Calculated properties

We ran WC on SrAg₅ (F4̄3m, cubic) (at 2 GPa) (remark: doubtful) and found that its density of states within about 0.2 eV of the Fermi energy is 0.490 states/eV per atom.

When Cr₂Ir₅Au (I4/mmm, tetragonal) is calculated with WC, the calculated bandgap is 0.0 eV.

When Sr₂Bi₂O₇ (Imma, orthorhombic) is calculated with HISS, the V/N is 15 A^3/atom.

When CuPt₂NiAl₄ (Cmmm, orthorhombic) is calculated with r2SCAN, the V/N is 13 A^3/atom.

We ran GLLB-SC on Mg₂SSe (R3̄m, rhombohedral) and found that its calculated direct band gap is 4.907 eV.

We ran DD-RSH-CAM on AcCuOTe (P4/nmm, tetragonal) (+2% biaxial strain in the (001) plane) and found that its calculated bandgap is 2.6 eV.

We ran PBE0 on K₃H₃BrCl₂I₃ (P1, triclinic) and found that its calculated bandgap is 5.7 eV.

When CaLa₂Ir (R3m, rhombohedral) (at 4 GPa) is calculated with r2SCAN+SOC, the V/N is 33 A^3/atom.

When NaHgSbSe4 (I-4) (on the lattice of NaHgSbS4) is calculated with HSE12s, the calculated bandgap is 2.1 eV.

When CoNiP (P4/nmm) is calculated with SevenNet-0 (machine-learned potential), the heat of formation is -0.5 eV atom⁻¹.

We ran r2SCAN+D3(BJ) on RbSi (rubidium silicide) (P3m1, trigonal) and found that its density ρ is 2.604 g/cm³, its average nearest-neighbor distance is 2.920 Å, its a-axis length is 3.985 Å, its length of lattice vector c is 10.53 Å and its avg. 1NN shell distance (Rb site) is 3.504 Å.

We ran LDA on VB4 (Immm) and found that its density of states within about 0.2 eV of the Fermi energy is 0.329 states/eV per atom.

When RbY₂InS₄ (P6̄m2, hexagonal) (-2% biaxial strain in the (11-20) plane) is calculated with HSE06, the calculated bandgap is 2.2 eV.

We ran r2SCAN on YScAgIn (F-43m) and found that its ρ(300 K) is 50 uOhm cm.

When InGaPSb (Pmm2, orthorhombic) is calculated with PBEsol, the lowest zone-centre optic mode frequency (negative when imaginary) is 50.86 cm⁻¹, the average κ_L at 300 K is 15.12 W m-1 K-1 and the isotopically pure lattice thermal conductivity κ_pure at 300 K, averaged over x, y and z is 15.33 W m-1 K-1.

When SrCaLa4In2N2 (I4/mmm) is calculated with r2SCAN, the V/N is 27 A^3/atom.

When MgRuCoSi (F4̄3m, cubic) is calculated with PBEsol, the density of states within about 0.2 eV of the Fermi energy is 0.587 states/eV per atom, the mean Fermi speed is 4.295 10⁵ m/s, the Voigt–Reuss–Hill shear modulus is 95.90 GPa, the E_Hill is 247.4 GPa, the c11 is 334.2 GPa and the c12 is 127.3 GPa.

We ran PET-OMat-S (machine-learned potential) on TiRuPdGa (I4̄m2, tetragonal) (remark: without LO-TO splitting) and found that its ω_max(Γ) is 241 cm⁻¹.

When Cd2Zn2SeTe3 (Cm) (on the lattice of Mg2Zn2SeTe3) is calculated with r2SCAN (remark: doubtful), the one-third of the trace of the high-frequency dielectric tensor is 7.492 and the long-wavelength index of refraction (isotropic average) is 2.737.

When Ge2STe (Cm) (+0.5% biaxial strain in the (100) plane) is calculated with PBEsol, the lowest zone-centre optic mode frequency (negative when imaginary) is 53.70 cm⁻¹.

When Mg₃SSeTe (Cm, monoclinic) is calculated with r2SCAN+D4, the V/N is 27 A^3/atom.

When Mg₂Sc₆Fe₃Co (I4mm, tetragonal) is calculated with PET-OMat-S (machine-learned potential), the K_0 is 68 GPa.

We ran LAK on VW₃ (Immm, orthorhombic) (on the lattice of TaW3) and found that its calculated bandgap is 0.0 eV.

When LaBN2 (R-3m) (-1.5% biaxial strain in the (10-10) plane) is calculated with PBEsol (remark: without LO-TO splitting), the ω_max(Γ) is 1705 cm⁻¹.

When Mo₂RuCu (P4mm, tetragonal) is calculated with optB88-vdW, the density of states within about 0.2 eV of the Fermi energy is 1.050 states/eV per atom and the mean Fermi speed is 2.572 10⁵ m/s.

When theta-aluminum oxide is calculated with PET-OMAD-S (machine-learned potential), the Voigt–Reuss–Hill shear modulus is 103.6 GPa, the E_Hill is 262.1 GPa, the ω_max(Γ) of the simulation cell is 812.0 cm⁻¹, the polycrystalline Poisson's ratio ν (Hill average) is 0.265, the isotropic aggregate V_P is 9.506 km/s and the polycrystalline transverse sound velocity is 5.373 km/s. Experimentally, Al2O3 (corundum, R-3c) has a longitudinal speed of sound of 11.15 km/s and a transverse speed of sound of 6.37 km/s. Experimentally, Al2O3 (phase not stated) has a Young's modulus of 400 GPa (bulk value). Experimentally, Al2O3 (α, R-3c) has a shear modulus of 152 GPa (99.5% purity commercial ceramic) and a Poisson's ratio of 0.27 (ceramic, ~99% pure).

We ran r2SCAN+rVV10 on LiPd₂Au₉ (P3̄m1, trigonal) and found that its V/N is 16 A^3/atom.

When Hf3TiP4 (P3m1) (at 5 GPa) is calculated with r2SCAN+SOC, the V/N is 17 A^3/atom.

We ran AM05 on 10H-zinc sulphide (-2.4% biaxial strain in the (0001) plane) and found that its calculated direct band gap is 2.169 eV. In the lab, unstrained ZnS (sphalerite, F-43m) shows a band gap of 3.67 eV.

We ran MS1 on Ba₄GeS₅ (I4, tetragonal) (remark: doubtful: the cell isn't fully relaxed) and found that its heat of formation is -1.8 eV atom⁻¹.

When Mg4Cd2Te5Se (P1) is calculated with revTPSS, the average electron effective mass is 0.17 m_e.

We ran PBEsol on Sc2MoAl5 (I4mm) (remark: without LO-TO splitting) and found that its ω_max(Γ) is 396 cm⁻¹.